crystal  symmetry  case  functional  remark  result
In-Zn-O in the amorphous phase (In:Zn at. ratio 1:3)  -  O atom (bonded to 4 Zn; 3.10 Å from the defect) at two interstitial H from a split H2 (charge 0; as one H on metal and a hydroxyl; the metals nearest to either H are Zn at 1.6 Å, Zn at 1.7 Å, Zn at 2.5 Å, Zn at 2.5 Å and In at 2.7 Å)  LAK on r2SCAN geometries  such values missed their lab check; a learned potential made the glass; includes a lasting rearrangement of the glass  quadrupole coupling C_Q of ¹⁷O 1.76 MHz
β-Si<sub>3</sub>N<sub>4</sub>(10-10) functionalized with NH<sub>2</sub> at 4.5/nm² and NH at 4.5/nm²  -  band of the antisymmetric C-H stretch of CH3 bonded to Si (6 modes per cell) at the reacting site after the step N-H* + SiMe3(NMe2) → N-SiMe3* + HNMe2, computational cell 1.3 nm² in area  DFT-PBEsol  not checked against measurements; the product may have lower forms  infrared intensity (per cell, field normal to the surface) 15 km/mol
tetragonal pentamolybdenum trisilicide  I4/mcm  W<sub>5</sub>Si<sub>3</sub>-type phase, stretched in the [110] direction under uniaxial stress conditions  DFT-PBEsol  past the first instability in r2SCAN  true tensile stress (at 12.5% tensile strain) 26.7 GPa; true tensile stress (at 15% tensile strain) 28.3 GPa; true tensile stress (at 17.5% tensile strain) 28.9 GPa; true tensile stress (at 20% tensile strain) 29.0 GPa; true tensile stress (at 22.5% tensile strain) 28.8 GPa; true tensile stress (at 25% tensile strain) 28.6 GPa
o-ZrO<sub>2</sub> (Pca2₁, polar)  -  (101) film, -1% biaxial strain, homogeneous switching with exchange of the polar and spacer layers  DFT-PBEsol  not checked against measurements; another path to the same state is lower  switching barrier 56.9 meV per formula unit
the aqueous cleavage of the Si-O bond of SiF3-OAl(OH)3⁻ (a cluster model of a silicate of Al) by HF2⁻  -  3 further explicit waters, etchant at 1 mol/L, associative path  ωB97M-V/SMD//B3LYP-D4  this method missed its lab check; continuum solvation is poor at so high a charge; another path, with a much lower barrier, may be taken instead; the metal has fewer neighbors than in many solids, so may react far more easily than its film; the metal may hold too few waters; forms with a further bridge, which can be much lower, were left out  Gibbs energy barrier at 25 °C (largest rise from the reactants or any minimum reached first) 35.3 kJ/mol; log10 of the Eyring rate per bond in s⁻¹ (25 °C, 1 mol/L of etchant) 6.6
protolysis reaction WBr5(g) + HN(CH3)2(g) → W(N(CH3)2)Br4(g) + HBr(g)  -  -  transition-state theory with Eckart tunneling on ωB97M-V//ωB97X-D3(BJ)  this method missed its lab check on rates; strong spin-orbit coupling is left out  log10 of the reaction probability per collision (100 °C, high-pressure limit) -9.0; log10 of the reaction probability per collision (200 °C, high-pressure limit) -8.4; log10 of the reaction probability per collision (300 °C, high-pressure limit) -7.9; log10 of the reaction probability per collision (400 °C, high-pressure limit) -7.5
La<sub>2</sub>O<sub>3</sub> in non-crystalline form  -  reaction La-O + NH3 → La-NH2 + H-O of one molecule with one La-O bond, one typical site with d(La–O) = 2.34 Å, CN(attacked La) = 7 O, CN(leaving O) = 4 La, ∠La–O–La = 96°, 102° and 102° to this bond  PBE0-D3(BJ) on r2SCAN+rVV10 geometries  not checked against measurements; a learned potential made the glass; other bonds change too; the search is unsure in glasses with a metal  energy of the molecule beside the bond before it reacts (relative to the free gas and the empty glass) -0.27 eV
surface reaction MoF5* + SiI3* → MoF4* + SiFI3* on the mixed Mo/Si-terminated (110) surface of tetragonal MoSi2  -  -  r2SCAN+rVV10//rev-vdW-DF2  this method puts whole depositions too far uphill  reaction energy (each species adsorbed separately) -0.94 eV
clean Co(0001)  -  surface Co atom (bonded to 9 Co, and to 2 C of the adsorbate; 0.1 Å above the adsorbate-free surface's top heavy atom) beside intact adsorbed C2H4, surface coverage 1.19 nm⁻²  RPBE ΔSCF on r2SCAN+rVV10 geometries  its calibration, in a metal, may not carry over; about the mean of a spin-split line  core-level Co 2p3/2 binding energy (from the Fermi level, calibrated to one measured line) 778.32 eV
a 6-atom Pd cluster on Al(111)  -  lowest form found, unreacted with the surface  DFT-PBEsol  the same calculation in r2SCAN+rVV10 missed its lab check; a larger cell may hold a lower, longer shape; rests on an intact structure that is metastable against reacting with the surface  binding energy per atom against isolated adatoms (positive if bound) 0.25 eV; energy to detach one atom as an isolated adatom 0.37 eV; energy per atom relative to the bulk metal -0.48 eV; binding energy per atom against free atoms (positive if bound) 4.92 eV; energy to split into adsorbed clusters of 4 and 2 atoms 0.51 eV; energy to split into adsorbed clusters of 3 and 3 atoms 0.48 eV
cubic Al<sub>3</sub>Li  Pm-3m  interstitial Cl  DFT (r2SCAN)  -  distance from the Cl defect atom to the nearest Al site of the perfect lattice 1.21 Å
cubic palladium  Fm-3m  under (111)[-1-12] shear, all other stress components relaxed  DFT (r2SCAN)  a lower, probably false magnetic state was set aside; past the first instability in r2SCAN  lowest phonon frequency (over a small supercell's wavevectors without the translations, negative if imaginary, at 10.5% shear strain) 2.27 THz; lowest phonon frequency (over a small supercell's wavevectors without the translations, negative if imaginary, at 14% shear strain) 1.81 THz; lowest phonon frequency (over a small supercell's wavevectors without the translations, negative if imaginary, at 17.5% shear strain) 1.20 THz; lowest phonon frequency (over a small supercell's wavevectors without the translations, negative if imaginary, at 22.8% shear strain) -0.73 THz
H<sub>2</sub>O<sub>2</sub>(ad) → OOH(ad) + H(ad) on Cp/Ir(111) (Cp precoverage 1.9 × 10¹⁴ cm⁻²)  -  slab area 1.61 × 10⁻¹⁴ cm² per cell  rev-vdW-DF2  the layer has a lower arrangement that the search missed  O-H distance in the transition state (breaking bond) 1.38 Å; magnitude of the transition state's imaginary frequency (rigid slab) 1044 cm-1; net Bader charge on the adsorbate in the transition state -0.29 e; zero-point correction to the forward barrier -0.18 eV
amorphous SiO2 on monolayer MoS2  -  O vacancy (charge 0; 2.7 Å into the amorphous SiO2 from the interface; nearest its centre are Si at 1.4 Å, Si at 1.4 Å and O at 2.3 Å) in a stack  PBEsol on HSE06+D3(BJ) geometries  atoms' shifts narrowly missed their lab check; one small model of the interface  initial-state Si 2p binding-energy shift caused by the defect (one atom 1.4 Å from the defect's centre, the lower in value of 2 sorts there) -0.21 eV; initial-state Si 2p binding-energy shift caused by the defect (one atom 1.4 Å from the defect's centre, the higher in value of 2 sorts there) -0.07 eV; initial-state O 1s binding-energy shift caused by the defect (one atom 2.3 Å from the defect's centre, the lower in value of 2 sorts there) -0.01 eV; initial-state O 1s binding-energy shift caused by the defect (one atom 2.3 Å from the defect's centre, the higher in value of 2 sorts there) 0.11 eV; initial-state O 1s binding-energy shift caused by the defect (one atom 2.4 Å from the defect's centre) 0.14 eV; initial-state O 1s binding-energy shift caused by the defect (mean over 2 atoms 2.7 Å from the defect's centre) -0.07 eV
the gas-phase dissociative ionization e⁻ + LaCp2(SiH3) → LaCp2⁺ + SiH3 + 2 e⁻  -  -  PBE0-D3(BJ)//ωB97X-D3(BJ)  not checked against measurements  thermochemical threshold energy at 0 K 7.15 eV
Ge(111), with one H on each top Ge atom  -  etch step (*Ge)3Ge(OCH3) + HF(g) → (*Ge)2GeF(OCH3) + *GeH (HF breaking the Ge-Ge back bond), 1.25 nm² cell  r2SCAN+rVV10  -  length of the new Ge-F bond in the product 1.77 Å; length of the new Ge-H bond in the product 1.54 Å
α-cristobalite SiO<sub>2</sub>(101) slab with 4.9 single Si–OH groups per square nanometer of surface  -  reaction O-SiI3* + NH3 → O-SiI2(NH2)* + HI (co-reactant's ligand exchange; following O-H* + SiI4 → O-SiI3* + HI; the grafted Si is bonded to one O of the surface), simulation box cross-sectional area: 1.63 nm2  transition-state theory on rev-vdW-DF2//r2SCAN+rVV10  r2SCAN+rVV10 missed its lab check on barriers  log10 of the rate of crossing the barrier in s⁻¹ (from the gas at 1 Torr, per free site, 100 °C) 2.3; log10 of the rate of crossing the barrier in s⁻¹ (from the gas at 1 Torr, per free site, 200 °C) 2.4; log10 of the rate of crossing the barrier in s⁻¹ (from the gas at 1 Torr, per free site, 300 °C) 2.5; log10 of the rate of crossing the barrier in s⁻¹ (from the gas at 1 Torr, per free site, 400 °C) 2.6; log10 of the rate constant of crossing the barrier in s⁻¹ (from the adsorbed state, 100 °C) 5.6; log10 of the rate constant of crossing the barrier in s⁻¹ (from the adsorbed state, 200 °C) 7.5
interstitial H in amorphous In-Ga-Zn-O with an In:Ga:Zn atomic ratio of 1:3:2  -  E<sub>F</sub> at CBM, ½H<sub>2</sub> as reference state, 168-atom structure no. 2  HISS  a learned potential made the glass; not checked against measurements; includes a lasting rearrangement of the glass  formation energy at the most stable site (charge -1, as a hydroxyl beside two trapped electrons) -0.04 eV
reaction CH2C(C)CH2* → CH2C(C)CH* + H* on Al-terminated RuAl(100) precovered with 1.9 tmm per nm²  -  1.07 nm² cell, tmm: trimethylenemethane  r2SCAN+rVV10//rev-vdW-DF2  the same calculation in rev-vdW-DF2 missed its lab check on clean surfaces' barriers  reverse activation barrier from the separately adsorbed products 0.38 eV
cadmium telluride  -  interstitial F, best-case growth conditions for incorporation, μ_F = -3.29 eV with the elemental standard state as zero  r2SCAN+rVV10 with HSE06 band edges  a lower state may be missing; not checked against measurements  formation energy with Fermi level at valence band top (charge +1) 1.21 eV; formation energy with Fermi level at valence band top (charge -1) 1.49 eV; formation energy with Fermi level in mid gap 0.70 eV
stibnite antimony trisulfide  -  interstitial Ar  DD-RSH-CAM  this charge state isn't settled  distance from the Ar atom to its nearest neighbour, S (charge 0) 2.93 Å; distance from the Ar atom to its nearest neighbour, S (charge -2) 2.96 Å
reaction Rh(EtCp)(chd)* → Rh(cyclo[C(CHCH3)CHCHCHCH])(chd)* + H* on Rh(111) precovered with 1.3 (EtCp) per nm²  -  1.57 nm² cell, chd: 1,3-cyclohexadiene  RPBE//rev-vdW-DF2  -  energy of the transition state less that on the clean surface, both relative to the gas 0.59 eV
In-Ga-O in the amorphous phase (In:Ga at. ratio 1:2)  -  O atom (bonded to 1 In and 2 Ga; 2.92 Å from the defect) at interstitial H (charge -1; as a hydroxyl; nearest metals Ga at 2.4 Å, Ga at 2.6 Å, In at 2.6 Å, Ga at 2.7 Å and In at 3.0 Å)  HSE06 on r2SCAN geometries  such values missed their lab check; a learned potential made the glass; metals trap two of the electrons, and in HSE06 such forms are almost never as stable as charge +1  quadrupole coupling C_Q of ¹⁷O 5.03 MHz
In-Zn-O in the amorphous phase (In:Zn at. ratio 1:1)  -  O atom (bonded to 3 In and 1 Zn at 1.98 to 2.24 Å), defect-free, melt-quenched sample 6  DFT (r2SCAN)  such values missed their lab check; a learned potential made the glass  quadrupole coupling C_Q of ¹⁷O 2.46 MHz; field-gradient asymmetry η 0.83
Ga-Zn-O in the amorphous phase (Ga:Zn at. ratio 1:5)  -  Zn atom (bonded to 4 O at 1.90 to 2.03 Å) (the higher in coupling of 2 such), defect-free, melt-quenched sample 4  HSE06 on r2SCAN geometries  such values missed their lab check; a learned potential made the glass  quadrupole coupling C_Q of ⁶⁷Zn 18.2 MHz
cubic copper  Fm-3m  foreign Pt atom on the (100) crystal face, one Pt solute per 7.6 Å of ledge, unreconstructed vicinal (9 -1 1) face with ledges along [011] and terraces 11.4 Å across, energy zero taken as Pt embedded mid-terrace in the top layer, replacing one Cu  DFT-PBEsol  not checked against measurements  site energy (in place of a step-edge Cu atom) 0.04 eV; site energy (in place of a top-layer Cu atom at the step's foot) -0.26 eV; site energy (attached to the step as an adatom, with the extra Cu atom at the bulk's energy) 0.65 eV; site energy (as an adatom on the terrace, with the extra Cu atom at the bulk's energy) 1.22 eV
near-interface Ga dangling bond (three N neighbours) with an extra F, Si<sub>3</sub>N<sub>4</sub> on GaN(1-100)  -  0.6 Å from interface 1 on the GaN side  HISS  one site in one model; shallow levels aren't counted; a lower structure may be missing; the passivant also bonds to other atoms; the carrier is trapped on other atoms nearby  stable charge with the Fermi level at the VBM of GaN 2 e; stable charge with the Fermi level at the CBM of GaN 0.00 e
nitrogen-containing SiO<sub>2</sub> on the (001) surface of silicon  -  N atom (bonded to 3 Si at 1.73 to 1.77 Å; 2.8 Å from the defect's centre; 0.3 Å into the amorphous SiO2 from the interface) at a regular Si-Si bond with added S (charge 0; 0.9 Å into the Si from the interface) in a stack  PBEsol ΔSCF on HSE06 geometries  atoms' shifts narrowly missed their lab check; one small model of the interface  core-level N 1s binding-energy shift (relative to the same atom without the defect) -0.11 eV; initial-state part of the N 1s shift (relative to the same atom without the defect) -0.11 eV; final-state (screening) part of the N 1s shift (relative to the same atom without the defect) 0.00 eV
aqueous-phase deprotonation [Pb(C<sub>2</sub>H<sub>7</sub>NO)(H<sub>2</sub>O)<sub>4</sub>]²⁺ → [Pb(C<sub>2</sub>H<sub>7</sub>NO)(OH)]⁺ + H⁺ + 3 H<sub>2</sub>O  -  ligand, in any protonation state: ethanolamine  r2SCAN-D4/SMD//B3LYP-D4 with no outer waters and a literature proton hydration energy  the same calculation in ωB97M-V/SMD missed its lab check; the method's mean absolute error on like measurements is 4.0 log units  pKa at 25 °C 6.4
amorphous hydrogenated silicon carbonitride (a-SiCN:H) containing 21 at.% hydrogen (Si<sub>46</sub>N<sub>32</sub>C<sub>26</sub>H<sub>28</sub> model)  -  reaction Si-N + H2 → Si-H + H-N of one molecule with one Si-N bond, at one 1.84 Å bond picked for a low product, with the attacked Si bonded to 1 N and 3 C, and the leaving N to 3 Si at angles of 84° and 132° to the bond, in the product  r2SCAN+rVV10  the glass is a bond-switching model  distance from the attacked Si to the leaving N 2.96 Å; distance from the attacked Si to the molecule's attacking H 1.47 Å; distance from the molecule's attacking H to the transferred H 2.07 Å; distance from the leaving N to the transferred H 1.01 Å
beta-ZrF<sub>4</sub> (-111)  -  reaction ZrBr4* → Zr vacancy + ZrBr4(g) at a top Zr atom (originally bonded to 6 F), periodic surface cell, 1.80 nm² in area  r2SCAN+rVV10  not checked against measurements; a state may be metastable  desorption energy of the etch product 1.26 eV
interstitial H in amorphous In-Ga-Zn-O with an In:Ga:Zn atomic ratio of 10:1:1  -  E<sub>F</sub> − E<sub>CBM</sub> = 0, Δμ = 0 with respect to ½H<sub>2</sub>  HISS  a learned potential made the glass; not checked against measurements  standard deviation over sites of the formation energy (charge -1, counting only the hydride at -1) 0.56 eV